r2SCAN+rVV10//rev-vdW-DF2 predicts that SiH3CH3 adsorbed on Si-terminated HfSi(210) (axes b < c < a) (remark: the same calculation in rev-vdW-DF2 missed its lab check on binding energies) has a harmonic free energy of adsorption at 10 Pa (200 °C) of -0.13 eV, a harmonic free energy of adsorption at 10 Pa (300 °C) of 0.13 eV and a harmonic free energy of adsorption at 10 Pa (400 °C) of 0.37 eV.

r²SCAN predicts that Au on Al's site in InAl7N8 [Cm] (an ordered alloy, on the 4b site with 4 N neighbours at a mean 1.90 Å) has a Bader charge of the Au atom (defect charge +2) of 0.79 e, a Bader charge of the Au atom (defect charge -1) of 0.30 e and a Bader charge of the Au atom (defect charge -2) of 0.02 e.

HSE06-D3(BJ)//r2SCAN+rVV10 predicts that the reaction O-H* + HfCp(OMe)3 → O-Hf(C5H5)(OMe)2* + MeOH (HfCp(OMe)3 = (cyclopentadienyl)trimethoxohafnium) at a full inhibitor layer of bis(dimethylamino)dimethylsilane (bound by SiMe2(NMe2)2 + H* → SiC4H12N* + C2H7N; 1.7 per nm²), less one molecule per cell, on a-HfO2 with a surface OH coverage of 6.7 per nm² (1.19 nm² supercell) (remark: not checked against measurements; one patch of a glass that a learned potential made) has a transition-state energy (relative to the separated reactants) of -1.60 eV, an activation barrier (from the adsorbed state) of 0.41 eV, a shift of the transition-state energy by the inhibitor (inhibited less uninhibited surface, each at its best site) of 0.34 eV, a reaction energy (from the separated reactants to the adsorbed products) of -1.63 eV and a reaction energy (from the separated reactants to the separated products) of -1.64 eV.

rev-vdW-DF2 gives the surface reaction CH2* + O* ⟶ CH* + OH* on the Co(0001) slab (remark: not checked against measurements) a reaction energy (each species adsorbed separately) of -0.07 eV.

PBE0-D3(BJ) predicts that the gas-phase reaction AlH2(NEtMe) → AlH + HNEtMe (remark: not checked against measurements) has an activation enthalpy at 298 K (one step) of 264.2 kJ/mol and an activation entropy at 298 K and 1 bar (one step) of -2 J/(mol K).

r2SCAN ΔSCF on r2SCAN+rVV10 geometries gives an F atom (bonded to Al of the surface) of adsorbed atomic F on clean Al(111) surface (coverage 0.91 × 10¹⁴ cm⁻²) (remark: not checked against measurements) a core-level F 1s binding-energy shift (relative to F bonded to H in gaseous HF, after adding the adsorbate-free surface's work function) of -6.39 eV, an initial-state part of the F 1s shift (relative to F bonded to H in gaseous HF, after adding the adsorbate-free surface's work function) of -1.85 eV and a final-state (screening) part of the F 1s shift (relative to F bonded to H in gaseous HF, after adding the adsorbate-free surface's work function) of -4.54 eV.

r²SCAN gives tetragonal Al3Ti [I4/mmm] a formation energy of -0.4 eV per atom. Experimentally, Al3Ti (γ, I4/mmm) has a formation enthalpy of -142.3 kJ/mol.

r²SCAN gives the Si vacancy on Ni/Si-terminated δ-Ni2Si(001) (without reconstruction, thermodynamically most stable termination) (remark: this method missed its lab check on pure metals' adatoms; its lowest form is Si vacancy plus Ni vacancy plus Ni adatom; a lower form of the defect may exist; may not be converged with the cell's size; this ideal face wouldn't be stable in equilibrium) a migration barrier (along [010]) of 0.97 eV and a saddle-point energy relative to the unreconstructed defect (along [010]) of 0.82 eV.

TASK on r2SCAN geometries predicts that Ge-doped InP (F-43m, 6.1×10²⁰ cm⁻³, 3.12% of P sites substituted) (without spin-orbit coupling, r2SCAN+rVV10 cell size and shape kept as before doping, periodically spaced neutral dopants) (remark: the same calculation in HSE06 missed its lab check) has a rise of the absorption edge of 0.167 eV.

r2SCAN+rVV10//rev-vdW-DF2 predicts that N2H4* → NH2NH* + H* on the Mo/N-terminated β-Mo2N(001) surface (remark: not checked against measurements) has a reaction energy (each species adsorbed separately) of -0.67 eV.

r2SCAN+rVV10 gives an isolated slab with 6 metal-atom layers built from bulk ferroelectric Pca21 Hf0.5Zr0.5O2 in the (110) orientation (polarization along the c axis, alternating Hf/Zr layers, bare surfaces) (remark: not checked against measurements) a mean bond length of O bound to 2 cations (at the surface) of 2.00 Å, a mean Bader charge of O bound to 2 cations (at the surface) of -1.25 e, a mean bond length of O bound to 3 cations (at the surface) of 2.11 Å and a mean Bader charge of O bound to 3 cations (at the surface) of -1.31 e.

r2SCAN-D4/SMD//B3LYP-D4 gives the aqueous oxidation of the Si-H bond of Si(NH2)3-H (a cluster model of hydrogen-rich nitride or polysilazane) by HO2⁻ (multistep oxidation in 1 M etchant with 3 extra explicit solvent waters) (remark: this method missed its lab check) a Gibbs energy barrier at 25 °C (largest rise from the reactants or any minimum reached first) of 45.2 kJ/mol and a log10 of the Eyring rate per bond in s⁻¹ (25 °C, 1 mol/L of etchant) of 4.9.

PBEsol on r2SCAN geometries predicts that substitutional V on the Ir site at the maximum of the generalized stacking fault energy (GSFE) curve for 1/6[11-2] slip on the (111) plane in cubic Ir [Fm-3m] (remark: not checked against measurements) has a segregation energy (on the site nearest the fault plane, negative if bound) of 0.097 eV and a segregation energy (on the lowest site near the fault, negative if bound) of -0.149 eV.

transition-state theory on HSE06-D3(BJ)//r2SCAN+rVV10 predicts that the reaction AsH3(g) → AsH2* + H* (dissociative adsorption) at the two atoms of one dimer (bare Si and bare Si) on clean Si(001)-2×1, calculated in a cell of four dimers (1.18 nm² cell) (remark: r2SCAN+rVV10 missed its lab check on barriers) has a log10 of the rate constant of crossing the barrier in s⁻¹ (from the adsorbed state, 400 °C) of 8.2, a log10 of the rate constant of crossing the barrier in s⁻¹ (from the adsorbed state, 600 °C) of 9.3, a log10 of the rate constant of crossing the barrier in s⁻¹ (from the adsorbed state, 800 °C) of 9.9 and a log10 of the rate constant of crossing the barrier in s⁻¹ (from the adsorbed state, 1000 °C) of 10.4.

LAK on r2SCAN geometries predicts that an O atom (bonded to 1 In, 1 Ga and 1 Zn; 3.33 Å from the defect) at an O vacancy (charge 0; the missing O was bonded to 1 In and 2 Zn; nearest metals Zn at 1.6 Å, Zn at 1.7 Å, In at 1.9 Å, Zn at 3.0 Å and Zn at 3.0 Å) in amorphous In-Ga-Zn oxide (In:Ga:Zn = 1:3:6) (remark: such values missed their lab check; a learned potential made the glass) has a quadrupole coupling C_Q of ¹⁷O of 4.81 MHz.

r²SCAN gives arsenic substituting for oxygen in monoclinic Ga2O3 (O site in a shell of 4 Ga, mean radius 2.01 Å, charge states +5 and +4 with net moments of 0 μB and 1 μB respectively) (remark: it has rearranged away from the named sites; the same atoms are lower as another defect; one charge is never the lowest (negative U); an unsure charge correction; the host also self-traps holes; from an extrapolated curve; such barriers missed their lab check, and real ones can be far lower) a Marcus capture barrier (hole capture at charge +4) of 0.01 eV.

RPBE//rev-vdW-DF2 predicts that an adlayer of N(CH3)2 on Sc/Si-terminated ScSi(010) (axes c < a < b) (1.16 nm² cell) (remark: not checked against measurements; the program warned about an electronic state) has a mean formation energy per adsorbate (4.3 per nm², against CH4(g), NH3(g) and H2(g)) of 1.92 eV and a mean formation energy per adsorbate (6.0 per nm², against CH4(g), NH3(g) and H2(g)) of 2.56 eV.

HSE predicts that interstitial nitrogen in beta-N4Si3 (charge 0, spin 1/2, about Cs symmetry, nucleus: Si with 4 N at 1.70 to 1.71 Å, 2.81 Å from the atom with the most spin) has a net spin on the atom (in its Voronoi cell) of 0.008 electrons, a net s spin on the atom (in its PAW sphere) of -0.002 electrons, a net p spin on the atom (in its PAW sphere) of -0.004 electrons and a net d spin on the atom (in its PAW sphere) of 0.007 electrons.

rev-vdW-DF2 gives the reaction Co(CH3CH(CH3)NCHCHNC(CH3)CH3)(iPr-dad)* → Co(iPr-dad)* + CH3CH(CH3)NCHCHNC(CH3)CH3* on Al/Co-terminated CoAl(110) (iPr-dad: 1,4-diisopropyl-1,4-diazabutadiene) (remark: the barrier may be far too high, as the path may not begin at the reactant's lowest pose) a Co-N distance in the transition state (breaking bond) of 3.08 Å, a magnitude of the transition state's imaginary frequency (rigid slab) of 110 cm-1, a net Bader charge on the adsorbate in the transition state of -1.59 e and a zero-point correction to the forward barrier of 0.05 eV.

r2SCAN ΔSCF on r2SCAN+rVV10 geometries gives a surface O atom (bonded to 3 Zr; 2.5 Å below the surface's top heavy atom; one of 3 alike) of clean m-ZrO2(-111) (remark: its lab check passed, but had no case like this) a core-level O 1s binding energy (from the vacuum level, calibrated to one measured line) of 534.99 eV, a core-level O 1s binding-energy shift (relative to the substrate's own line) of -0.16 eV, an initial-state part of the O 1s shift (relative to the substrate's own line) of -0.24 eV and a final-state (screening) part of the O 1s shift (relative to the substrate's own line) of 0.08 eV.

r²SCAN predicts that an In atom (bonded to 5 O at 2.06 to 2.29 Å) in amorphous In-Ga-Zn oxide (In:Ga:Zn = 1:1:2) (defect-free, quenched sample 2) (remark: such values missed their lab check, which had only other elements; a learned potential made the glass) has a quadrupole coupling C_Q of ¹¹⁵In of -190 MHz and a field-gradient asymmetry η of 0.38.

r²SCAN gives a Zn atom (bonded to 4 O; 3.88 Å from the defect) at an O vacancy holding one H (charge -1; as H on metal; the missing O was bonded to 1 In, 1 Ga and 2 Zn; nearest metals Zn at 1.4 Å, Ga at 1.6 Å, Zn at 2.3 Å, In at 2.4 Å and Ga at 3.4 Å) in amorphous 1:3:2 indium-gallium-zinc oxide (remark: not checked against measurements; a learned potential made the glass; it may ionize in a larger cell; metals trap two of the electrons, and in HSE06 such forms are almost never as stable as charge +1; without the cell's charged background, about 0.2 eV higher per unit of positive charge; with the core hole its sign may differ) an initial-state Zn 1s binding-energy shift (relative to its element's mean in the defect-free film) of -0.14 eV and an initial-state Zn 1s binding-energy shift (relative to the same atom without the defect) of 0.09 eV.

HSE predicts that copper substituting for gallium in ZB AsGa (lowest-energy configuration for each charge state) has a lowest principal value of the elastic dipole (positive if it expands the crystal) (charge 0) of -4.2 eV, a middle principal value of the elastic dipole (positive if it expands the crystal) (charge 0) of -4.2 eV and a highest principal value of the elastic dipole (positive if it expands the crystal) (charge 0) of 2.4 eV.

rev-vdW-DF2 gives the reaction WCl5(g) + 9 SiH3Cl(g) → WSi2(s) + 7 SiCl2(g) + 27/2 H2(g) (remark: this method missed its lab check, putting depositions too far uphill) an electronic reaction energy of 4.76 eV, a reaction free energy with each gas at 1 bar (200 °C) of -2.09 eV, a reaction free energy with each gas at 1 bar (300 °C) of -3.35 eV and a reaction free energy with each gas at 1 bar (400 °C) of -4.63 eV.

r2SCAN with HSE06 band edges gives arsenic substituting for gallium in zinc-blende GaP [F-43m] (under the most favourable growth conditions for the dopant, Δμ_As = 0 eV and Δμ_Ga = -1.05 eV relative to the elemental phases) (remark: the defect may not keep this charge in a larger cell; not checked against measurements) a formation energy with Fermi level at valence band top (charge -3) of 9.00 eV.

HSE06-D3(BJ)//r2SCAN+rVV10 with a CCSD(T) cluster correction predicts that the etch step (*O)3Ge(OH) + HF(g) → (*O)3GeF + H2O(g) (HF replacing OH; Ge in place of the reacting Si atom) on α-cristobalite SiO2(101) surface with 4.9 single silanols/nm² (1.63 nm² surface cell) (remark: not checked against measurements) has an adsorption energy before reaction (negative if bound) of -0.57 eV, a reaction energy (from the separated reactants to the separated products) of -0.09 eV, a reaction energy (from the separated reactants to the adsorbed products, before desorption) of -0.76 eV and a desorption energy of the gaseous product of 0.66 eV.

B2GP-PLYP-D3(BJ)//ωB97X-D3(BJ) gives the gas-phase dissociation RhCp(CO)(PH3) → RhCp(PH3) + CO (remark: not checked against measurements; a ground state's spin is unsure) a bond dissociation energy at 0 K of 2.87 eV.

ωB97M-V//r2SCAN+rVV10 with a CCSD(T) cluster correction predicts that the reaction SiH2Cl2(g) + H* → SiHCl2* + H2(g) (exchange with a surface group; the two bonds swap partners) at a surface Ge atom on Ge(111) surface with H termination (1.25 nm² surface cell) (remark: not checked against measurements) has an adsorption energy before reaction (negative if bound) of -0.27 eV, a reaction energy (from the separated reactants to the separated products) of -0.42 eV, a reaction energy (from the separated reactants to the adsorbed products, before desorption) of -0.46 eV and a desorption energy of the gaseous product of 0.04 eV.

r²SCAN predicts that an In atom (bonded to 6 O; 4.00 Å from the defect) at an O vacancy holding one H (charge -1; as H on metal; the missing O was bonded to 3 In and 1 Zn; nearest metals In at 1.8 Å, In at 2.0 Å, Zn at 2.1 Å, In at 3.2 Å and In at 3.4 Å) in amorphous In-Zn oxide (In:Zn = 2:1) (remark: such values missed their lab check, which had only other elements; a learned potential made the glass; it may ionize in a larger cell; metals trap two of the electrons, and in HSE06 such forms are almost never as stable as charge +1; includes a lasting rearrangement of the glass) has a quadrupole coupling C_Q of ¹¹⁵In of -151 MHz and a field-gradient asymmetry η of 0.59.

DD-r2SCAN predicts that In on Ga's site next to a vacancy of N in wurtzite GaN [P63mc] (net spin 0 μB at charge +3 and 1 μB at charge +2) has a transition level above valence band (+3/+2) of 0.25 eV and a transition level below conduction band (+3/+2) of 3.44 eV.

binary-encounter-Bethe (BEB) theory on Hartree-Fock orbitals with an ωB97M-V threshold gives gaseous ZrCl2(NMe2)2 (name: dichlorobis(dimethylamido)zirconium) (remark: not checked against measurements; Hartree-Fock's electronic state may differ from DFT's) a total electron-impact ionization cross section at 70 eV of 24.8 Å², a total electron-impact ionization cross section at 100 eV of 24.2 Å², a total electron-impact ionization cross section at 200 eV of 19.3 Å², a total electron-impact ionization cross section at 500 eV of 11.3 Å² and a total electron-impact ionization cross section at 1000 eV of 6.86 Å².

CCSD(T)//PBE0-D3(BJ) predicts that the gas-phase reaction SiI4 + H2S → SiI3(SH) + HI (remark: not checked against measurements) has a reaction enthalpy at 298 K of 18.0 kJ/mol.